Relaxed structures from a DFT study of Cr on Ga's site at the perfect basal screw dislocation in GaN (P63mc)

They can include metastable forms and reference structures, such as a clean host or a free molecule. Learned potentials proposed many of the starting structures, and made any amorphous part.

The defect in the dipole's cell (CrGa287N288, net moment 3 μB), relaxed in r2SCAN:
576
Lattice="16.6421 -15.5336 1.5917 16.5744 15.5336 -1.592 0 0 12.7345" pbc="T T T"
N 23.266 7.445 -0.679
Ga 10.365 8.084 -0.628
N 12.206 7.45 -0.476
Ga 21.43 8.092 -0.511
N 21.435 10.045 -0.493
Ga 12.208 10.672 -0.492
N 21.426 4.877 -0.399
Ga 12.22 5.499 -0.417
N 17.737 7.458 -0.405
Ga 15.897 8.092 -0.399
N 15.899 10.042 -0.404
Ga 17.738 10.681 -0.398
N 15.904 4.864 -0.312
Ga 17.74 5.508 -0.32
N 17.734 12.631 -0.325
Ga 15.895 13.267 -0.303
N 12.204 2.262 -0.182
Ga 21.401 2.927 -0.236
N 17.725 2.274 -0.132
Ga 15.893 2.915 -0.143
N 15.929 -0.319 0.139
Ga 17.757 0.328 0.115
N 21.447 -0.319 0.208
Ga 12.24 0.316 0.182
N 3.86 2.275 0.205
Ga 29.731 2.909 0.171
N 17.769 -2.903 0.325
Ga 15.93 -2.269 0.3
Ga 23.254 0.355 0.285
N 12.245 -2.92 0.392
Ga 21.462 -2.269 0.42
N 10.43 -0.325 0.379
N 25.952 2.302 0.37
Ga 10.413 -2.27 0.535
N 23.3 -2.891 0.627
Ga 7.61 2.903 0.56
N 7.613 4.853 0.609
N 10.403 -5.502 0.658
Ga 23.309 -4.846 0.654
Ga 26.032 5.499 0.655
N 27.012 -5.498 0.936
Ga 6.7 -4.848 0.941
N 9.43 7.443 0.949
Ga 24.196 8.089 0.893
N 6.69 -2.893 0.966
N 24.203 4.863 1.005
Ga 9.444 5.49 0.964
Ga 27.016 -2.259 1.051
Ga 24.186 2.912 1.083
N 20.499 7.463 1.096
Ga 13.134 8.087 1.123
N 13.137 10.037 1.105
Ga 20.504 10.681 1.115
N 28.849 -2.912 1.196
Ga 4.854 -2.271 1.174
N 27.025 -0.307 1.198
N 9.393 2.248 1.244
N 13.147 4.859 1.199
Ga 20.499 5.514 1.194
N 14.974 7.453 1.193
Ga 18.66 8.096 1.179
N 18.663 10.046 1.186
Ga 14.975 10.676 1.189
Ga 6.645 0.35 1.317
N 18.662 4.872 1.278
Ga 14.982 5.503 1.266
N 14.973 12.626 1.272
Ga 18.658 13.268 1.274
N 4.838 -0.319 1.388
N 32.534 -0.317 1.446
Ga 28.841 0.323 1.398
N 20.467 2.276 1.397
Ga 13.136 2.911 1.4
Ga 18.644 2.922 1.439
Ga 1.147 0.329 1.475
N 14.969 2.27 1.464
N 14.993 -13.263 1.712
Ga 18.679 -12.612 1.747
N 18.685 -0.316 1.733
Ga 15 0.321 1.713
N 13.176 -0.324 1.789
Ga 20.509 0.339 1.751
N 28.798 2.269 1.761
Ga 4.795 2.926 1.837
N 18.698 -10.662 1.908
Ga 15.012 -10.033 1.916
N 15.008 -2.91 1.908
Ga 18.692 -2.266 1.909
N 13.178 -10.679 1.986
Ga 20.534 -10.021 1.996
N 15.006 -8.083 1.991
Ga 18.694 -7.439 2.007
N 18.698 -5.488 1.999
Ga 15.008 -4.86 1.994
N 20.53 -2.902 2.012
Ga 13.17 -2.273 1.956
N 24.289 -0.307 2.025
Ga 9.446 0.318 1.962
N 6.59 2.242 2.023
Ga 26.973 2.929 1.96
N 20.534 -8.072 2.093
Ga 13.165 -7.451 2.061
N 13.17 -5.502 2.077
Ga 20.538 -4.854 2.072
N 9.458 -8.083 2.247
N 9.463 -2.907 2.168
Ga 24.246 -2.252 2.23
N 26.991 4.864 2.201
Ga 6.663 5.489 2.191
Ga 24.236 -7.448 2.3
N 24.242 -5.492 2.267
Ga 9.471 -4.858 2.263
N 7.632 -5.49 2.513
Ga 26.08 -4.853 2.514
Ga 7.64 -2.257 2.547
N 23.264 7.451 2.509
N 26.071 -2.901 2.602
N 10.389 4.85 2.596
Ga 23.262 5.498 2.603
Ga 10.365 8.083 2.554
N 12.206 7.45 2.707
Ga 21.428 8.095 2.674
N 21.434 10.047 2.691
Ga 12.21 10.669 2.692
N 3.922 -2.901 2.765
Ga 29.777 -2.269 2.813
N 7.687 -0.312 2.757
Ga 26.047 0.328 2.81
N 23.184 2.245 2.784
Ga 10.379 2.907 2.833
N 21.423 4.879 2.788
Ga 12.22 5.499 2.766
N 17.737 7.459 2.779
Ga 15.897 8.091 2.785
N 15.9 10.041 2.779
Ga 17.738 10.681 2.786
N 15.904 4.864 2.872
Ga 17.74 5.509 2.864
N 17.735 12.631 2.858
Ga 15.896 13.266 2.88
N 2.077 -0.315 3.041
N 29.779 -0.32 2.973
Ga 3.901 0.34 3.028
N 12.205 2.262 3.001
Ga 15.892 2.915 3.041
Ga 21.392 2.928 2.954
Ga 31.606 0.322 3.055
N 17.723 2.274 3.054
N 17.753 -13.259 3.315
Ga 15.921 -12.618 3.32
N 15.928 -0.319 3.323
Ga 17.756 0.328 3.3
N 21.443 -0.32 3.392
Ga 12.241 0.316 3.366
N 3.86 2.275 3.387
Ga 29.74 2.914 3.364
N 15.937 -10.669 3.494
Ga 17.773 -10.025 3.506
N 17.768 -2.903 3.509
Ga 15.929 -2.269 3.484
Ga 23.248 0.351 3.469
N 25.996 2.251 3.545
N 21.464 -10.657 3.589
Ga 12.25 -10.032 3.602
N 17.77 -8.076 3.591
Ga 15.93 -7.443 3.583
N 15.933 -5.493 3.587
Ga 17.772 -4.854 3.582
N 12.246 -2.919 3.575
Ga 21.461 -2.271 3.604
N 10.43 -0.325 3.563
N 12.238 -8.082 3.661
Ga 21.465 -7.442 3.7
N 21.469 -5.489 3.68
Ga 12.244 -4.866 3.675
Ga 10.413 -2.269 3.718
Ga 7.61 2.903 3.743
Ga 10.397 -7.448 3.821
N 10.404 -5.497 3.843
Ga 23.308 -4.848 3.837
N 23.298 -2.893 3.811
N 7.613 4.853 3.793
Ga 26.047 5.497 3.83
N 23.302 -8.09 3.87
N 27.012 -5.498 4.118
Ga 6.699 -4.846 4.126
Ga 9.444 5.49 4.147
N 9.431 7.443 4.132
Ga 24.2 8.09 4.077
N 6.69 -2.891 4.15
Ga 27.02 -2.268 4.236
Ga 24.214 2.907 4.239
N 24.218 4.856 4.181
N 20.499 7.463 4.281
Ga 13.135 8.085 4.306
N 13.138 10.034 4.288
Ga 20.504 10.681 4.299
N 28.853 -2.917 4.379
Ga 4.854 -2.27 4.358
N 27.036 -0.323 4.385
N 9.393 2.248 4.427
N 13.147 4.859 4.383
Ga 20.498 5.515 4.381
N 14.975 7.453 4.377
Ga 18.66 8.096 4.364
N 18.663 10.046 4.37
Ga 14.976 10.674 4.372
Ga 6.645 0.35 4.5
N 18.662 4.872 4.463
Ga 14.982 5.502 4.45
N 14.976 12.624 4.456
Ga 18.659 13.268 4.458
N 4.838 -0.318 4.571
N 32.537 -0.318 4.628
Ga 28.847 0.319 4.583
N 14.969 2.27 4.649
N 20.465 2.275 4.585
Ga 13.136 2.911 4.584
Ga 18.643 2.922 4.625
Ga 1.149 0.328 4.658
N 14.998 -13.263 4.897
Ga 18.679 -12.612 4.928
N 18.684 -0.316 4.918
Ga 15 0.321 4.897
Ga 20.508 0.338 4.936
N 28.813 2.263 4.947
N 13.176 -0.324 4.974
Ga 4.795 2.926 5.019
N 18.698 -10.661 5.091
Ga 15.015 -10.03 5.1
N 15.009 -2.909 5.092
Ga 13.17 -2.273 5.14
Ga 18.691 -2.267 5.093
Ga 9.446 0.319 5.146
Ga 26.988 2.91 5.132
N 13.18 -10.673 5.168
Ga 20.534 -10.021 5.179
N 15.008 -8.08 5.175
Ga 13.168 -7.447 5.246
Ga 18.694 -7.438 5.19
N 18.697 -5.488 5.183
Ga 15.009 -4.859 5.178
N 20.53 -2.902 5.196
N 24.293 -0.312 5.204
N 6.59 2.242 5.206
N 20.534 -8.072 5.277
N 13.171 -5.499 5.261
Ga 20.538 -4.854 5.255
N 9.462 -8.086 5.428
Ga 9.472 -4.855 5.447
N 9.463 -2.905 5.352
Ga 24.248 -2.256 5.413
N 26.997 4.852 5.375
Ga 6.663 5.489 5.374
Ga 24.235 -7.449 5.483
N 24.242 -5.494 5.451
N 7.633 -5.489 5.697
Ga 26.08 -4.858 5.697
Ga 7.64 -2.256 5.732
N 23.267 7.445 5.69
Ga 10.365 8.082 5.738
N 26.071 -2.908 5.786
N 10.388 4.85 5.78
Ga 23.271 5.491 5.783
N 3.922 -2.901 5.95
N 7.687 -0.311 5.941
N 12.206 7.449 5.891
Ga 21.431 8.093 5.858
N 21.435 10.046 5.875
Ga 12.211 10.665 5.875
Ga 29.78 -2.274 5.996
Ga 26.055 0.32 5.988
N 23.2 2.243 5.957
Ga 10.378 2.907 6.017
N 21.429 4.877 5.97
Ga 12.22 5.499 5.95
Ga 17.74 5.508 6.049
N 17.738 7.458 5.963
Ga 15.898 8.09 5.969
N 15.9 10.04 5.963
Ga 17.739 10.68 5.97
N 17.736 12.63 6.042
Ga 21.404 2.926 6.134
N 15.905 4.864 6.056
Ga 15.897 13.264 6.063
N 2.078 -0.315 6.224
N 29.788 -0.325 6.155
Ga 3.902 0.339 6.212
Ga 31.611 0.321 6.238
N 12.204 2.262 6.185
N 17.726 2.274 6.24
Ga 15.893 2.914 6.227
N 17.758 -13.259 6.498
Ga 15.927 -12.618 6.503
N 15.928 -0.318 6.507
Ga 17.757 0.328 6.485
Ga 29.751 2.912 6.544
N 21.447 -0.32 6.575
Ga 12.24 0.316 6.55
Ga 23.255 0.349 6.648
N 3.862 2.275 6.571
N 15.939 -10.669 6.677
Ga 17.774 -10.025 6.689
N 17.769 -2.903 6.693
Ga 15.93 -2.268 6.668
N 10.43 -0.325 6.747
N 26.004 2.246 6.717
N 21.464 -10.657 6.772
Ga 12.253 -10.033 6.786
N 12.24 -8.083 6.845
N 17.771 -8.075 6.775
Ga 15.931 -7.442 6.767
N 15.934 -5.492 6.771
Ga 17.772 -4.853 6.766
N 12.246 -2.919 6.759
Ga 21.462 -2.271 6.787
Ga 21.465 -7.442 6.884
N 21.469 -5.489 6.864
Ga 12.244 -4.866 6.859
Ga 10.413 -2.269 6.903
Ga 7.61 2.903 6.927
Ga 10.399 -7.45 7.004
N 10.404 -5.498 7.026
Ga 23.309 -4.849 7.021
N 23.299 -2.894 6.994
N 7.613 4.853 6.977
Ga 26.053 5.488 7.01
N 23.302 -8.09 7.054
N 27.012 -5.501 7.303
Ga 6.7 -4.847 7.311
N 6.69 -2.892 7.334
Ga 9.443 5.489 7.331
N 9.431 7.443 7.317
Ga 24.202 8.085 7.26
Ga 27.023 -2.275 7.417
Ga 24.227 2.902 7.417
N 24.223 4.852 7.362
Ga 4.854 -2.27 7.542
N 20.501 7.461 7.464
Ga 13.135 8.085 7.49
Ga 18.661 8.095 7.548
N 13.138 10.033 7.473
Ga 20.505 10.68 7.483
N 28.856 -2.923 7.561
N 27.045 -0.334 7.562
N 9.393 2.248 7.611
N 13.147 4.859 7.566
N 18.666 4.871 7.646
Ga 14.982 5.502 7.634
Ga 20.503 5.512 7.563
N 14.975 7.452 7.561
N 18.664 10.045 7.554
Ga 14.976 10.673 7.556
N 14.977 12.621 7.64
Ga 18.659 13.267 7.643
Ga 6.645 0.35 7.684
N 4.838 -0.319 7.756
N 32.54 -0.32 7.812
Ga 1.151 0.328 7.842
Ga 28.855 0.312 7.761
N 14.968 2.27 7.832
N 20.479 2.276 7.769
Ga 13.136 2.911 7.767
Ga 18.652 2.921 7.809
N 15.008 -13.264 8.079
Ga 18.683 -12.611 8.111
N 18.688 -0.315 8.101
Ga 15 0.321 8.081
Ga 20.513 0.339 8.12
N 28.826 2.256 8.12
N 13.176 -0.324 8.157
Ga 4.795 2.926 8.204
N 18.699 -10.661 8.275
Ga 15.017 -10.03 8.284
N 15.008 -2.91 8.276
Ga 13.17 -2.273 8.325
Ga 18.693 -2.266 8.277
Ga 9.445 0.319 8.329
Ga 27.005 2.899 8.31
N 13.183 -10.675 8.351
Ga 20.535 -10.021 8.363
N 15.009 -8.08 8.359
Ga 13.168 -7.449 8.43
Ga 18.695 -7.438 8.374
N 13.171 -5.5 8.445
N 18.698 -5.488 8.367
Ga 15.009 -4.859 8.362
Ga 20.539 -4.854 8.439
N 20.531 -2.901 8.38
N 24.297 -0.313 8.386
N 6.59 2.242 8.39
N 20.534 -8.072 8.461
N 9.463 -2.907 8.536
N 9.464 -8.092 8.61
N 24.242 -5.494 8.635
Ga 9.472 -4.858 8.631
Ga 24.25 -2.257 8.595
N 26.999 4.843 8.559
Ga 6.663 5.489 8.558
Ga 24.235 -7.449 8.667
N 7.634 -5.493 8.88
Ga 26.08 -4.859 8.881
Ga 7.64 -2.257 8.916
N 23.269 7.442 8.873
Ga 10.365 8.083 8.923
N 26.073 -2.909 8.969
N 10.388 4.85 8.964
Ga 23.275 5.487 8.965
Ga 21.433 8.091 9.041
N 3.922 -2.901 9.134
N 7.687 -0.312 9.125
Ga 12.22 5.499 9.134
N 12.206 7.45 9.075
N 17.737 7.458 9.146
N 15.9 10.04 9.148
N 21.436 10.044 9.058
Ga 12.211 10.666 9.059
Ga 29.781 -2.279 9.178
Ga 26.066 0.31 9.156
N 23.226 2.249 9.152
Ga 10.378 2.907 9.201
N 15.905 4.864 9.239
N 21.433 4.876 9.153
Ga 17.741 5.508 9.231
Ga 15.898 8.091 9.153
Ga 17.739 10.68 9.154
N 17.735 12.63 9.226
Ga 15.895 13.265 9.248
N 29.791 -0.333 9.335
Ga 21.419 2.925 9.32
N 2.077 -0.316 9.41
Ga 3.902 0.339 9.396
Ga 31.613 0.319 9.421
N 12.204 2.262 9.369
N 17.725 2.274 9.42
Ga 15.894 2.914 9.408
N 17.764 -13.26 9.681
Ga 15.935 -12.618 9.684
N 15.929 -0.319 9.69
Ga 12.24 0.316 9.734
Ga 17.758 0.328 9.667
Ga 29.762 2.905 9.716
N 21.454 -0.317 9.758
Ga 23.263 0.354 9.832
N 3.861 2.275 9.756
N 15.94 -10.669 9.862
Ga 17.775 -10.025 9.873
Ga 17.772 -4.854 9.95
N 12.245 -2.921 9.943
N 17.769 -2.903 9.876
Ga 15.93 -2.269 9.852
N 10.43 -0.325 9.93
N 26.045 2.222 9.901
N 21.463 -10.657 9.957
Ga 12.254 -10.038 9.97
N 12.24 -8.087 10.029
N 17.772 -8.075 9.959
Ga 15.931 -7.443 9.951
N 15.934 -5.493 9.955
N 21.47 -5.488 10.047
Ga 12.243 -4.869 10.043
Ga 21.465 -2.268 9.971
Ga 21.466 -7.441 10.068
Ga 10.413 -2.27 10.086
Ga 7.61 2.903 10.111
N 23.302 -8.09 10.238
Ga 10.399 -7.456 10.189
N 10.404 -5.503 10.21
Ga 23.31 -4.847 10.205
N 23.301 -2.891 10.179
N 7.613 4.853 10.16
Ga 26.055 5.471 10.201
Ga 24.204 8.08 10.443
N 27.012 -5.499 10.488
Ga 6.701 -4.849 10.494
N 6.691 -2.894 10.518
N 24.222 4.851 10.548
Ga 9.443 5.49 10.515
N 9.43 7.443 10.501
Ga 27.022 -2.276 10.603
Ga 24.252 2.902 10.627
N 20.5 7.461 10.646
N 28.855 -2.921 10.746
Ga 4.854 -2.271 10.726
N 13.147 4.859 10.75
Ga 20.501 5.512 10.744
N 14.974 7.453 10.744
Ga 13.134 8.087 10.675
Ga 18.661 8.095 10.73
N 13.137 10.035 10.658
N 18.664 10.045 10.737
Ga 14.974 10.675 10.74
Ga 20.504 10.679 10.666
N 27.04 -0.333 10.75
N 9.393 2.248 10.795
N 18.664 4.872 10.829
Ga 14.982 5.502 10.817
N 14.972 12.625 10.824
Ga 18.658 13.268 10.826
N 4.838 -0.319 10.939
Ga 6.645 0.35 10.868
Ga 28.855 0.308 10.935
N 20.472 2.275 10.945
N 32.535 -0.319 10.999
Ga 1.148 0.328 11.027
N 14.969 2.27 11.015
Ga 13.136 2.911 10.951
Ga 18.648 2.921 10.989
N 15.019 -13.266 11.257
Ga 18.68 -12.612 11.298
N 13.176 -0.324 11.34
N 18.688 -0.316 11.284
Ga 15 0.321 11.264
Ga 20.514 0.339 11.301
N 28.826 2.25 11.269
Ga 4.795 2.926 11.388
N 13.182 -10.681 11.536
N 18.698 -10.662 11.459
Ga 15.015 -10.032 11.469
Ga 20.535 -10.021 11.547
N 15.008 -8.082 11.543
Ga 15.008 -4.861 11.546
N 15.008 -2.911 11.459
Ga 13.17 -2.274 11.508
Ga 18.693 -2.266 11.46
Ga 9.445 0.318 11.513
Cr 26.983 2.881 11.529
N 20.534 -8.072 11.645
Ga 13.166 -7.453 11.615
Ga 18.695 -7.438 11.558
N 13.171 -5.503 11.629
N 18.698 -5.488 11.55
Ga 20.539 -4.853 11.623
N 20.532 -2.901 11.562
N 24.294 -0.305 11.574
N 6.59 2.242 11.574
N 9.463 -2.908 11.72
Ga 6.663 5.49 11.742
N 9.466 -8.103 11.795
N 24.242 -5.493 11.819
Ga 9.472 -4.859 11.814
Ga 24.249 -2.253 11.781
N 26.973 4.836 11.778
Ga 24.236 -7.448 11.851
N 7.635 -5.496 12.063
Ga 26.08 -4.857 12.066
Ga 7.641 -2.257 12.098
N 10.389 4.85 12.147
Ga 23.268 5.49 12.149
N 26.071 -2.905 12.155
N 3.922 -2.902 12.317
N 7.687 -0.312 12.308
Ga 26.051 0.327 12.342
N 23.195 2.245 12.331
Ga 29.776 -2.271 12.365
Ga 10.378 2.907 12.384
N 29.778 -0.32 12.526
N 2.077 -0.316 12.593
Ga 3.901 0.339 12.58
Ga 31.604 0.321 12.606
N 17.758 -13.26 12.868
Ga 15.926 -12.62 12.872
N 15.938 -10.671 13.046
N 21.464 -10.657 13.14
Ga 17.774 -10.026 13.057
N 17.771 -8.076 13.143
Ga 15.931 -7.444 13.135
N 15.934 -5.494 13.139
Ga 17.772 -4.854 13.133
Ga 12.243 -10.05 13.155
N 12.234 -8.095 13.212
N 21.47 -5.488 13.231
Ga 12.243 -4.868 13.226
Ga 21.465 -7.441 13.251
N 23.302 -8.09 13.421
Ga 10.395 -7.455 13.372
